First-principles data

According to DFT (PBEsol), IrF4 [Fdd2] has a volume of 13.0 Å³ per atom.